With r2SCAN+rVV10, we obtain for PtBaH3 (#15) a computed Eg of 1.4 eV.
With DFT (r2SCAN), we obtain for CoTe2 (#62) a crystallographic density Dx of 7.80 g/cc, a formation energy with respect to competing phases of 39 meV atom⁻¹, a cohesive energy of 3.22 eV per atom and a DOS(EF) of 0.58 per eV per atom. When CoTe2 (marcasite, Pnnm) is measured, the density is 8 g/cm³ (from X-ray cell) and the cohesive energy is 3.1 eV per atom (atomization enthalpy at 298 K, emf cell).
With r2SCAN+rVV10, we obtain for ZrBaO3 (#148) (no spin) a formation energy of -3.5 eV per atom. When ZrBaO3 (Pm-3m) is measured, the formation enthalpy is -1779.4 kJ/mol.
With hybrid DFT (HSE06), we obtain for ZnBe4Te5 (I-4m2) a computed minimum direct energy gap of 2.63 eV.
With DFT (r2SCAN), we obtain for ordered MgSe0.5S0.5 (#115) a computed minimum direct energy gap of 3.47 eV.
With r2SCAN+D4, we obtain for Ta2CSe2 (#164) a magnetic moment of 0.0 μ_B/atom.
With r2SCAN+rVV10, we obtain for NaSbO2 (#9) a computed Eg of 2.2 eV.
Calculations on NO2F (#15) with hybrid DFT (HSE06) yield a computed Eg of 6.6 eV.
Calculations on Fe3O5 (#46) with DFT (r2SCAN) (remark: the magnetic order is undecided) yield a magnetic moment of 0.0 μ_B/atom.
Calculations on Nb2MoO8 (P21) with DD-r2SCANH with spin-orbit coupling yield an energy by which the lowest direct gap exceeds the band gap with the DD-r2SCANH functional of 0.05 eV.
With DFT (r2SCAN), we obtain for AgPd2Mg (#139) (spin-orbit: if heavy) an electrical resistivity of a square nanowire 8 nm wide at 300 K (r2SCAN, with any SOC correction) of 13.9 uOhm cm.
With DFT (r2SCAN), we obtain for Al4CoSi (#140) an average volume per atom of 15 Å³ per atom.
With r2SCAN with the coupling to phonons, we obtain for Al6TiLi (#225) (spin-orbit: if heavy) a r2SCAN electronic specific heat coefficient γ, including any spin-orbit correction of 6.31 mJ/(mol K²).
With DFT (r2SCAN), we obtain for Rh4YB4 (#137) a magnetic moment of 0.0 μ_B/atom.
With r2SCAN+rVV10, we obtain for NaGe3N4 (Aea2) a crystallographic density Dx of 4.91 g/cc, a formation energy with respect to competing phases of 32 meV atom⁻¹ and a cohesive energy of 4.38 eV per atom.
With r2SCAN+rVV10, we obtain for Nb5Hf(10-12) (#164) a vacuum work function of 4.6 eV.